DFT results

At the r2SCAN+rVV10 level, a polar o-phase (Pca21) ZrO$_2$(001) capacitor with VO$_2$-terminated SrVO$_3$(001) top and bottom electrodes shorted together (8 cation planes thick, cubic perovskite SrVO3 strained to fit the film, abrupt single-domain model, polarization counted from cubic fluorite) (remark: not checked against measurements; the electrode is strained by up to 6.3%; an electrode reconstructed) shows a bulk-normalized out-of-plane polarization at the film's midplane of 126 %.
According to PBEsol on rescaled r2SCAN geometries, one O atom captured by the C monovacancy in WC (tungsten monocarbide) (space group #187) (O adjacent to 6 W and 8 C, including the cost of creating the vacancy, H$_2$O as O source with H$_2$ as by-product, elemental reservoir for the removed C) (remark: not checked against measurements) has a solution energy without ZPE correction of 0.71 eV and an impurity solution energy after r2SCAN zero-point correction of 0.50 eV.
According to PBEsol on r2SCAN+rVV10 geometries, rutile TiO2 with 1 Hf for Ti in 16 formula units (stress-free, space group Fmmm, the ideal rutile cell's axes a ≤ b) (remark: this method missed its lab check) has an optical dielectric constant along the a axis of 7.20, a bb component of the electronic dielectric tensor of 7.20 and an ε$_∞$ along c of 8.55.
According to r2SCAN+rVV10, a (001)-oriented SrTiO$_3$/CaTiO$_3$ perovskite superlattice (1 and 1 cation planes in turn, stress-free, space group Pmc21, pseudocubic axes a ≤ b) (remark: this method missed its lab check; the cell is polar, so this may be a frozen ferroelectric's response; omits the quantum motion that keeps real SrTiO3 non-polar) has a wavenumber of the soft transverse optical phonon polarised along a of 100 1/cm, a soft phonon frequency for polarization along b of 100 1/cm, a soft-mode frequency along the c axis of 78 1/cm, a soft-mode fraction of the ionic dielectric tensor component ε$_{ion}$,aa of 0.35, a soft-mode share of the b-axis lattice permittivity of 0.35 and a soft-mode dielectric strength normalised to the sum over all polar phonons (E ∥ c) of 0.90.
At the optB88-vdW//rev-vdW-DF2 level, the surface step AlBr* + H* → Al* + HBr* on the Al/Sc-terminated Al$_3$Sc(111) surface (remark: the same calculation in rev-vdW-DF2 missed its lab check; only an estimate, as no saddle converged; the top lies below the separated reactants or products) shows an activation energy relative to the separately adsorbed reactants of 1.70 eV.
According to rev-vdW-DF2//r2SCAN+rVV10, the reaction SiCl3CH3(g) → SiCl2CH3* + Cl* (dissociative adsorption; SiCl2CH3 goes to the C atom and Cl to the Si atom) at an atom of a step's edge and the lower terrace's nearest (bare C and bare Si) on otherwise H-terminated 4H-SiC(0001) with bilayer steps (in-plane supercell area 2.62 nm²) (remark: not checked against measurements) has a ΔE$_{ads}$ before reaction (negative if bound) of -0.59 eV and a reaction energy ΔE, separated reactants → product of -2.28 eV.
According to scalar-relativistic r2SCAN, a single gas-phase pair of neutral Tc and Hg atoms (lowest state identified, spin-unrestricted SCF) has a ⟨S²⟩ value at R = 0.9 Å of 3.76, a ⟨S²⟩ value at R = 1 Å of 3.76, a ⟨S²⟩ value at R = 1.1 Å of 3.76, a ⟨S²⟩ value at R = 1.2 Å of 3.76, a ⟨S²⟩ value at R = 1.3 Å of 3.76 and a ⟨S²⟩ value at R = 1.4 Å of 3.76.
According to HSE06 on r2SCAN geometries, an In atom (with a share of the trapped electrons; neighbours O at 2.16, 2.18 and 2.22 Å; nearest metal In at 2.90 Å; 2.62 Å from the defect) at interstitial H (charge -1; as a hydroxyl; nearest metals In at 2.4 Å, In at 2.5 Å, In at 2.5 Å, In at 2.6 Å and In at 3.1 Å) in a-In–Ga–Zn–O with cation ratio In:Ga:Zn = 10:1:1 (remark: such values missed their lab check, which had only other elements; a learned potential made the glass; it may ionize in a larger cell; metals trap two of the electrons, and in HSE06 such forms are almost never as stable as charge +1; includes a lasting rearrangement of the glass) has a quadrupole coupling constant C_Q of ¹¹⁵In of -239 MHz and an electric field gradient asymmetry parameter of 0.77.